When an O atom (bonded to 4 In; 3.44 Å from the defect) at an O vacancy with one H 2.5 Å away (charge -1; as H on metal; the missing O was bonded to 3 In; the metals nearest to the vacant site are In at 1.9 Å, In at 2.2 Å, In at 2.4 Å, In at 2.5 Å and Ga at 3.6 Å) in amorphous In-Ga-Zn-O (In:Ga:Zn = 5:1:6) is calculated with DFT-r2SCAN (remark: not checked against measurements; a learned potential made the glass; it may ionize in a larger cell; metals trap two of the electrons, and in HSE06 such forms are almost never as stable as charge +1; includes a lasting rearrangement of the glass; without the cell's charged background, about 0.2 eV higher per unit of positive charge; with the core hole its sign may differ), the initial-state O 1s binding-energy shift (relative to its element's mean in the defect-free film) is 0.43 eV and the initial-state O 1s binding-energy shift (relative to the same atom without the defect) is -0.23 eV.
We ran HISS + transition-state theory with r2SCAN prefactors on hydrogen interstitial defect in amorphous In-Hf-Zn oxide of metal composition In:Hf:Zn = 3:1:2 (structure 3, 145 atoms per cell) (remark: a learned potential made the glass; the activation energy is too high, to judge by measurements on In-Ga-Zn oxides) and found that its log10 of the defect's diffusivity in cm²/s (charge +1, at 100 °C) is -19.2, its log10 of the defect's diffusivity in cm²/s (charge +1, at 200 °C) is -15.4, its log10 of the defect's diffusivity in cm²/s (charge +1, at 300 °C) is -12.9 and its log10 of the defect's diffusivity in cm²/s (charge +1, at 400 °C) is -11.2.
We ran r2SCAN+rVV10 on the band of the bend of CH bonded to two C and W (the lower in wavenumber of 2 such; 2 modes per cell) at the reacting site after the step RuCp2 → Ru(C5H5)* + C5H5* on pristine W(110) slab (in-plane cell area of 1.1 nm²) (remark: the product may have lower forms) and found that its share of the named motion in the band is 70 %.
We ran DFT-HSE06 on Te-site S in rhombohedral Bi₃SbTe₆ (R3̄m) (ordered alloy, Wyckoff 6c, site coordination 3 Bi, d_avg = 3.07 Å, all Δμ = 0 vs. the pure elements) (remark: not checked against measurements) and found that its formation energy with Fermi level in mid gap is 0.04 eV, its most stable charge with Fermi level in mid gap is 0.00 e and its formation energy with Fermi level at valence band top (charge 0) is 0.04 eV.
When Si diffusion along the Σ5 (001) twist grain boundary in fcc Ir is calculated with RPBE (remark: the same calculation in r2SCAN missed its lab check), the migration barrier of the pair of substitutional Si and a vacancy on Ir sites (along [310]) is 1.07 eV and the migration barrier of the pair of substitutional Si and a vacancy on Ir sites (along [-130]) is 1.07 eV.
We ran r2SCAN + transition-state theory on hydrogen interstitial defect in amorphous In-Ga-Zn oxide of metal composition In:Ga:Zn = 3:1:1 (structure 5, 168 atoms per cell) (remark: a learned potential made the glass; the activation energy is too high, to judge by measurements) and found that its activation energy of the defect's diffusivity (charge +1, 100 to 400 °C) is 1.06 eV and its log10 of the diffusivity's Arrhenius prefactor in cm²/s (charge +1, 100 to 400 °C) is -1.6.
When the Mg–Si complex (Mg_Si–Si_N) in beta-silicon nitride (charge -2, spin 1/2, on the N site with 3 Si at a mean 1.74 Å, about Cs symmetry, nucleus: Si with 4 N at 1.75 to 1.76 Å, 2.83 Å from the atom with the most spin) is calculated with r2SCAN on HSE06 geometries (remark: the isotropic part lacks core polarization), the isotropic ²⁹Si hyperfine coupling a is 11.7 MHz and the axial ²⁹Si hyperfine coupling b (A∥ = a + 2b) is -1.22 MHz.
When B-site Zn in zinc-blende boron nitride (charge 0, spin 1/2, about C3v symmetry, nucleus: B with 4 N at 1.50 to 1.58 Å, 3.19 Å from the atom with the most spin, mean of 6 alike) is calculated with DD-PBE0 on HSE06 geometries (remark: the sign means little, as η is near 1), the quadrupole coupling eQVzz/h of ¹¹B is -0.46 MHz.